## substitutional Au on the Ti site in amorphous TiB2, mean over sites
PBEsol on r²SCAN geometries results
remark: not checked against measurements; a learned potential made the glass; other atoms move most in some hops; some hops don't start from their lowest state; some hops differ from the host atom's; some hops end in hardly any well; sites were chosen for an easy hop of the host's atom
activation energy offset from titanium self-diffusion by vacancy hopping (migration energy difference minus vacancy binding energy): -1.09 eV